DFT results

crystal; symmetry; method; result
La6SiSe3S2; C2/m, #12; r²SCAN+rVV10; "band centre from the Fermi level (filled shells, Se 4p) -4.16 eV; electrons per atom (filled shells, S 3p) 4.5; band centre from the Fermi level (filled shells, S 3p) -4.62 eV"
La6SbAs2Se3; C2/m, #12; r²SCAN+rVV10; "band centre from the Fermi level (filled shells, Sb 5p) -2.37 eV; electrons per atom (filled shells, As 4s) 1.5; band centre from the Fermi level (filled shells, As 4s) -10.59 eV; electrons per atom (filled shells, As 4p) 3.8; band centre from the Fermi level (filled shells, As 4p) -2.62 eV; electrons per atom (filled shells, Se 4p) 4.5"